[r2SCAN+rVV10] alpha-Sn in #227, substitutional copper, substituted fraction x = 1/32: density of states N(E) averaged over approximately EF ± 0.4 eV = 0.264 states/eV per atom
[PBEsol] Ir2Mo5Nb in #115, substitutional titanium impurity at the molybdenum site (site 1 of 2), substituted fraction x = 1/20: density of states N(E) averaged over approximately EF ± 0.4 eV = 1.013 states/eV per atom
[PBEsol] NiRhP in #157, substitutional sulfur impurity at the phosphorus site (3-fold site), substituted fraction x = 1/9: density of states N(E) averaged over approximately EF ± 0.4 eV = 0.430 states/eV per atom
[r²SCAN] AlZnY2 in #225, neutral zinc antisite on the aluminum site, supercell size: 32 atoms: density of states N(E) averaged over approximately EF ± 0.4 eV = 0.597 states/eV per atom
[SOGGA11] Co2B in I4/mcm, Mg substituting for Co, 1 in 16: density of states N(E) averaged over approximately EF ± 0.4 eV = 1.086 states/eV per atom, spin polarization around the Fermi energy = -35.48 %, total spin moment per cell = 10.54 μ_B, maximum site-projected spin moment = 1.111 μ_B
[LDA] V4NbZr in #216, substitutional hafnium impurity at the zirconium site, substituted fraction x = 1/4: density of states N(E) averaged over approximately EF ± 0.4 eV = 1.571 states/eV per atom
[r²SCAN] AuRhNb in #107, neutral niobium vacancy, supercell size: 27 atoms: density of states N(E) averaged over approximately EF ± 0.4 eV = 0.475 states/eV per atom
[HSE06] Ru2Ba2AsP in #74: density of states N(E) averaged over approximately EF ± 0.4 eV = 0.457 states/eV per atom, formation energy referenced to the P4/nmm phases of BaRuP and BaRuAs = 1.685 meV atom⁻¹
[r²SCAN] Y5Si3 in #193, substitutional strontium impurity at the yttrium site (15-fold site), substituted fraction x = 1/20: density of states N(E) averaged over approximately EF ± 0.4 eV = 0.570 states/eV per atom
[r2SCAN+SOC] In2La6N in #225, substitutional carbon impurity at the nitrogen site, substituted fraction x = 1/4: density of states N(E) averaged over approximately EF ± 0.4 eV = 0.924 states/eV per atom
[rSCAN] Pt5AlSn in P4/mmm, neutral Sn-on-Pt antisite (11-fold site), 28-atom cell: density of states N(E) averaged over approximately EF ± 0.4 eV = 0.246 states/eV per atom
[PBEsol] Ni3PtPd in #6: density of states N(E) averaged over approximately EF ± 0.4 eV = 1.483 states/eV per atom, spin polarization around the Fermi energy = -55.28 %, maximum site-projected spin moment = 0.790 μ_B, formation energy referenced to the Pm phases of Pt2Ni3 and Pd2Ni3 = 3.248 meV atom⁻¹